## zircon (ZrSiO4), Ti_i center
DD-RSH-CAM results
distance from the Ti atom to its nearest neighbour, O (charge +4): 1.72 Å
distance from the Ti atom to its nearest neighbour, O (charge +3): 1.97 Å
distance from the Ti atom to its nearest neighbour, O (charge +2): 2.02 Å
distance from the Ti atom to its nearest neighbour, O (charge +1): 2.05 Å
distance from the Ti atom to its nearest neighbour, O (charge 0): 2.04 Å
distance from the Ti atom to its nearest neighbour, O (charge -2): 2.02 Å